compound	space group	case	method	remark	result
tetragonal NbCu2	I4/mmm, No. 139	-	r²SCAN	-	DOS near E_F (about ±0.2 eV) 0.764 states/eV per atom
rhombohedral Ta2Fe3Ni	R-3m, No. 166	-	EAM (force field)	-	incompressibility 211 GPa
YTiPt	P4/nmm	-	GGA-PBEsol	-	lowest ω_opt(Γ) (< 0 if imaginary) 77.85 cm⁻¹; ρ_ph(300 K) in the ab plane 38.15 micro-ohm cm; phonon contribution to the c-axis resistivity at 300 K 54.65 micro-ohm cm; electron-phonon coupling strength λ 0.504; electronic MFP λ_e (T = 300 K) 3.293 nm
monoclinic Re2S3Te	Pm, No. 6	-	rev-vdW-DF2	-	calculated VBM–CBM gap 0.00 eV
HfNi3	Pm-3m	-	HSE	-	lowest ω_opt(Γ) (< 0 if imaginary) 142.2 cm⁻¹
rhombohedral Sr2Cu3Ge	R-3m, No. 166	-	GGA-PBEsol	-	mean atomic volume 19.1 Å³ per atom
GaAl4N5	R3m	-	PET-OMat-S (machine-learned potential)	-	elastic stiffness constant C44 104.2 GPa; polycrystalline Poisson's ratio ν (Hill average) 0.234; estimated Vickers hardness (empirical correlation) 18.21 GPa; polycrystalline P-wave velocity 9.579 km/s; speed of sound (shear waves, polycrystal) 5.647 km/s; Debye characteristic temperature from elastic data 840.9 K
tetragonal Rh4IrAl5	P4/mmm, No. 123	-	PET-OMat-S (machine-learned potential)	-	formation enthalpy -1.06 eV per atom
monoclinic CaAs2	C2/m, No. 12	-	HSE	-	DOS near E_F (about ±0.2 eV) 0.195 states/eV per atom
tetragonal BaGa4Si3	P4/mmm, No. 123	-	SG4	-	mean atomic volume 19.7 Å³ per atom
Zn8SeTe7	P3m1	-	r²SCAN	-	formation enthalpy -0.58 eV per atom
LiNbO2	R3m	-	GGA-PBEsol	-	isotropically averaged refractive index n(λ → ∞) 2.905
TiIn3	I4/mmm	-	GGA-PBEsol	-	lowest ω_opt(Γ) (< 0 if imaginary) 82.79 cm⁻¹
orthorhombic Pt2PdAl	Fmmm, No. 69	-	r²SCAN	-	mean atomic volume 14.7 Å³ per atom
GeSH2	Cm	-	AFQMC	-	cohesive energy 3.022 eV per atom
Al2AsSb	P-4m2	-0.5% uniaxial strain along [110]	PET-MAD-S 1.6 (machine-learned potential)	-	mean atomic volume 26.1 Å³ per atom
Ca3Pd6SnPb2	Immm	-	DFT-LDA	doubtful: it includes the strain energy of another functional's geometry	mixing enthalpy with respect to R-3m CaPd2Sn and R-3m CaPd2Pb -9.368 meV per atom
rhombohedral La2Ge2Se	R-3m, No. 166	pressure: 6 GPa	r²SCAN	-	a 4.250 Å; cell length c 23.16 Å; ρ 6.904 g cm⁻³; ⟨d_NN⟩ 2.819 Å; distance from selenium to the closest atom in its first coordination shell 3.052 Å; maximum first-shell bond length around selenium 3.052 Å
SrCP2	R-3m	-	PET-OMAD-S (machine-learned potential)	-	mean atomic volume 29.8 Å³ per atom
AgTlSe2	R-3m	+2.4% biaxial strain in the (11-20) plane	HISS	doubtful: the cells may differ in a second way, such as a distortion that only some of them made, so their differences needn't come from the stated change; without LO-TO splitting	highest optical phonon frequency at Γ 203 cm⁻¹
orthorhombic IrC2	Immm, No. 71	-	GGA-PBEsol	-	mean atomic volume 9.8 Å³ per atom
Sn2O3	P21/c	-2.25% biaxial strain in the (001) plane	GGA-PBEsol	-	energy difference ΔE with respect to the unstrained lattice 9.112 meV per atom; mean in-plane normal stress in the tension-positive convention -4.748 GPa
cubic Rb3InH6	Fm-3m, No. 225	-	r²SCAN	-	effective mass of electrons 0.35 mₑ
cubic FeCo2Pb	Fm-3m, No. 225	-	HSE	-	DOS near E_F (about ±0.2 eV) 0.385 states/eV per atom; spin polarization P close to the Fermi level -42.70 %; shear modulus (VRH average) 55.96 GPa; modulus of elasticity (Hill average) 139.7 GPa; elastic stiffness constant C11 150.6 GPa; elastic stiffness constant C12 63.21 GPa